Simulation summary

1. Zr4TaAl (space group Amm2): r2SCAN meta-GGA (remark: doubtful: the cell and its end members may not have kept one structure) ΔE_mix vs. Cmmm Ta₅Al and Cmmm Zr₅Al 55.38 meV per atom